Simulation summary

According to r²SCAN, Ni3SnB (space group Pm-3m, cubic) has a density of 8.68 g/cm^3, an energy above the convex hull of competing phases of 120 meV/atom, an E_coh of 4.82 eV per atom and a Fermi-level density of states of 0.37 per eV per atom.

According to r²SCAN+rVV10, Ca2Bi4O7I2 (space group Cm) has a density of 6.91 g/cm^3 and an E_coh of 4.17 eV per atom.

According to r²SCAN, TiSnO3 (space group R-3, rhombohedral) has a density of 4.41 g/cm^3, an energy above the convex hull of competing phases of 7 meV/atom and an E_coh of 5.82 eV per atom.

At the r²SCAN level, FrCuF3 (space group C222_1, orthorhombic) shows a density of 6.36 g/cm^3 and an energy above the convex hull of competing phases of -1 meV/atom.

At the r²SCAN+D4 level, Ge2H7Cl3 (space group P1, triclinic) shows a density of 1.95 g/cm^3.

According to r²SCAN+rVV10, LuO(SH) (space group P4/nmm, tetragonal) has a density of 6.33 g/cm^3, an energy above the convex hull of competing phases of 53 meV/atom and an E_coh of 5.39 eV per atom.

At the r²SCAN level, Ta4CN3 (space group R3m) shows a density of 14.89 g/cm^3, an energy above the convex hull of competing phases of 48 meV/atom, an E_coh of 7.87 eV per atom and a Fermi-level density of states of 0.09 per eV per atom.

At the r²SCAN level, Li5ON (space group Imm2) shows a density of 1.35 g/cm^3, an energy above the convex hull of competing phases of 101 meV/atom and an E_coh of 3.22 eV per atom.

At the r²SCAN+rVV10 level, MnInSn2Te2 (space group P-3m1, trigonal) shows a density of 5.41 g/cm^3, an energy above the convex hull of competing phases of 19 meV/atom and an E_coh of 3.32 eV per atom.

At the r²SCAN+rVV10 level, NiBr2 (space group R-3m) shows a density of 5.19 g/cm^3, an energy above the convex hull of competing phases of -312 meV/atom and an E_coh of 3.32 eV per atom. Experimentally, it has a density of 5.098 g/cm³ (300 K) and a cohesive energy of 2.97 eV per atom.

According to r²SCAN+rVV10, Y6PtI10 (space group P-1, triclinic) has a density of 5.29 g/cm^3, an energy above the convex hull of competing phases of -12 meV/atom and an E_coh of 4.26 eV per atom.

According to r²SCAN, SrNi5Sb3 (space group Cmcm, orthorhombic) has a density of 7.75 g/cm^3, an energy above the convex hull of competing phases of 7 meV/atom, an E_coh of 4.00 eV per atom and a Fermi-level density of states of 0.51 per eV per atom.

According to r²SCAN, GdCo3Ga2 (space group P6/mmm, hexagonal) has a density of 8.77 g/cm^3, an energy above the convex hull of competing phases of 82 meV/atom, an E_coh of 4.27 eV per atom and a Fermi-level density of states of 0.66 per eV per atom.

At the r²SCAN+U+rVV10 level, LaCoSc4I8 (space group P4/m) shows a density of 4.66 g/cm^3.

At the r²SCAN level, Pt4AlSi (space group P4/nmm, tetragonal) shows a density of 14.77 g/cm^3, an energy above the convex hull of competing phases of 13 meV/atom, an E_coh of 6.01 eV per atom and a Fermi-level density of states of 0.17 per eV per atom.

At the r²SCAN level, RbTl4Cl5 (space group P21) shows a density of 5.53 g/cm^3, an energy above the convex hull of competing phases of 32 meV/atom and an E_coh of 2.91 eV per atom.

According to r²SCAN+rVV10, CsHoS2 (space group P6_3/mmc, hexagonal) has a density of 5.33 g/cm^3.

According to r²SCAN, EuPt2H6 (space group P4/mmm, tetragonal) has a density of 9.57 g/cm^3, an E_coh of 3.44 eV per atom and a Fermi-level density of states of 0.27 per eV per atom.

According to r²SCAN, RhIrPt (space group I4mm) has a density of 18.84 g/cm^3, an energy above the convex hull of competing phases of 0 meV/atom and a Fermi-level density of states of 1.15 per eV per atom.

According to r²SCAN+rVV10, Tl6MgI10 (space group P-31c, trigonal) has a density of 6.75 g/cm^3, an energy above the convex hull of competing phases of -9 meV/atom and an E_coh of 2.54 eV per atom.

According to r²SCAN, RbTaF6 (space group Cmcm) has a density of 2.65 g/cm^3 and an E_coh of 5.23 eV per atom.

According to r²SCAN+U, KNiInF6 (space group Pna21) has a density of 4.14 g/cm^3 and an energy above the convex hull of competing phases of 13 meV/atom.

At the r²SCAN+D4 level, C4N4S (space group P-1, triclinic) shows a density of 1.64 g/cm^3 and an energy above the convex hull of competing phases of 495 meV/atom.

At the r²SCAN level, BaSc2F8 (space group C2/m, monoclinic) shows a density of 4.65 g/cm^3 and an E_coh of 5.81 eV per atom.